We ran optB88-vdW on In (Im-3m) and found that its electronic DOS in a window of about ±0.2 eV centered on the Fermi energy is 0.476 states/eV per atom, its mean carrier speed at the Fermi energy is 13.85 10⁵ m/s, its C11 is 33.30 GPa, its C12 is 33.04 GPa and its C44 is 8.55 GPa. When URhAl (P-62m) (+1.5% uniaxial strain along [0001]) is calculated with optB88-vdW, the electronic DOS in a window of about ±0.2 eV centered on the Fermi energy is 1.578 states/eV per atom, the spin polarization near the Fermi level is 48.73 % and the max. atomic spin moment ms is 1.809 μ_B. As measured, unstrained URhAl (ZrNiAl type, P-62m) has an ordered moment of 0.94 μB (for U, polarized neutron diffraction). When CrRh3 (#221) (-2% biaxial strain in the (001) plane) is calculated with PBEsol, the electronic DOS in a window of about ±0.2 eV centered on the Fermi energy is 0.885 states/eV per atom, the mean carrier speed at the Fermi energy is 5.014 10⁵ m/s, the spin polarization near the Fermi level is 38.71 %, the max. atomic spin moment ms is 1.593 μ_B, the magnetocrystalline anisotropy per atom (positive favours an easy axis over an easy plane) is 0.005 meV atom⁻¹ and the magnetocrystalline anisotropy energy density (positive for an easy axis) is 0.059 MJ/m³. We ran PBEsol on Pb4HgS4Te (I4/m) and found that its formation enthalpy is -0.39 eV/atom.